DFT results

| Compound | System | Method | Shortest Si-Ni distance (adsorbate Si, surface Ni) [Å] | Shortest I-Ni distance (adsorbate I, surface Ni) [Å] | Longest Si–H bond in the adsorbed species [Å] | d(Si–I) in the adsorbate [Å] |
|---|---|---|---|---|---|---|
| adsorbed SiH2I on the Ni-terminated δ-phase Ni2Si(100) slab (lattice parameters b < a < c) with a preadsorbed CH2CHCH2 coverage of 2.9 nm⁻² | supercell area of 1.05 nm² | rev-vdW-DF2 | 2.21 | 2.62 | 1.51 | 2.67 |